DFT results

We ran PBEsol on Li₂BiNbO₆ (space group Amm2, no. 38) and found that its density is 4.599 g/cm³, its mean distance to the nearest neighbour is 1.926 Å, its lattice constant a is 5.833 Å, its lattice constant b is 6.688 Å, its lattice constant c is 7.622 Å and its mean distance from the Bi site to its 5 nearest neighbours is 2.081 Å.

We ran PET-OMAD-S (machine-learned potential) on GeSn₂N₄ (space group Pm, no. 6) (at a pressure of 6 GPa) and found that its volume is 14.0 Å³ per atom.

When WNbS₂Se₂ (space group P3m1, no. 156) ((0001) biaxial strain, ε = +1.5%) is calculated with PBE+D3(BJ), the lattice constant a is 3.336 Å, the lattice constant c is 12.29 Å, the density is 6.995 g/cm³, the mean distance to the nearest neighbour is 2.488 Å, the shortest distance from S to its first shell of neighbours is 2.437 Å and the longest distance from S to its first shell of neighbours is 2.454 Å.

When NaAuSe (space group P4/nmm, no. 129) is calculated with LDA (VWN), the theoretical band gap is 0.00 eV.

We ran SevenNet-l3i5+D3(BJ) (machine-learned potential) on ordered Na₀.₇₅Li₀.₂₅S (space group P3̄m1, no. 164) and found that its shear modulus (Hill average) is 11.86 GPa, its Young's modulus (Hill average) is 31.50 GPa, its elastic constant C11 is 55.92 GPa, its elastic constant C12 is 27.14 GPa, its elastic constant C13 is 15.00 GPa and its elastic constant C33 is 50.89 GPa.

When Nb₃MoSi₈ (space group P2/m, no. 10) is calculated with PBE, the mean distance from the Nb site to its 10 nearest neighbours is 2.693 Å.

When ZrMoCN (space group P3m1, no. 156) (uniaxial strain ∥ [0001]: -1.5%) is calculated with LDA, the density of states within about 0.2 eV of the Fermi level is 0.685 states/eV per atom, the mean Fermi velocity is 3.245 10⁵ m/s, the energy relative to the unstrained cell is 2.576 meV/atom and the uniaxial stress, positive in tension is -4.813 GPa.

We ran HSE06 on K2CuGaH6 (space group Fm-3m) (at 3 GPa) and found that its theoretical band gap is 0.00 eV.

When Co2PtNi2 (space group R3m) is calculated with EAM (force field), the elastic constant C44 is 56.20 GPa.

We ran r2SCAN+D3(BJ) on VSnS₂Se₂ (space group P3m1, no. 156) ((0001) biaxial strain, ε = -0.8%) and found that its volume is 21.8 Å³ per atom.

When Mg2ZnSe2Te (space group Immm) is calculated with PBEsol, the formation energy is -0.81 eV per atom.

We ran r2SCAN on ordered NbGe₀.₅Sn₀.₅ (space group P6̄m2, no. 187) and found that its density of states within about 0.2 eV of the Fermi level is 0.725 states/eV per atom.